Simulation summary

crystal & space group & system & functional & remark & net p spin on the atom (in its PAW sphere) [electrons] \\
\hline
beta-Ga2O3 & C2/m & S on O's site, charge +3, spin 1/2, on the O site with 3 Ga at a mean 1.91 Å, about C1 symmetry, nucleus: O with 3 Ga at 1.85 to 1.97 Å, 2.82 Å from the atom with the most spin & HSE & this charge is never the stable one & 0.048 \\
wurtzite aluminium nitride & - & Mg–Sc defect pair (MgAl–ScAl), charge 0, spin 1/2, about Cs symmetry, nucleus: N with 3 Al at 1.90 to 1.91 Å and 1 Mg at 2.21 Å, with the most spin & HSE & - & 0.427 \\
h-boron nitride & - & Be–vacancy defect pair (BeB–VN), at the measured lattice, charge +1, spin 1/2, about Cs symmetry, nucleus: N with 3 B at 1.38 to 1.48 Å, 1.38 Å from the atom with the most spin, mean of 2 alike, the lower in isotropic coupling's size of 2 such & HSE & this charge is never the stable one & 0.010 \\
m-hafnium(IV) oxide & - & La–La defect pair (LaHf–LaHf), charge -1, spin 1/2, about C1 symmetry, nucleus: O with 2 Hf at 2.15 to 2.16 Å and 1 La at 2.54 Å, with the most spin & HSE & this charge is never the stable one & 0.658 \\